Formula	Symmetry	Case	Theory	Remark	Result
triclinic BiPS	#1	-	HSE06+D3	-	mean distance to the closest neighbouring atom 2.290 Å
Hf2Zr3C5	C2/m	B substituting for C (next to 4 Hf and 2 Zr), 1 in 15	HSE06 hybrid DFT	-	energy of substitution 1.40 eV
orthorhombic Cu2GeS3	#44	-	PBEsol+D3(BJ)	-	DOS near E_F (about ±0.4 eV) 0.138 states/eV per atom
tetragonal ordered Sn0.5Ge0.0625Si0.4375	#81	neutral point defect Si_{i}, 32-atom supercell, elemental reference states	rVV10	doubtful: it includes the strain energy of another functional's geometry	energy of formation 2.82 eV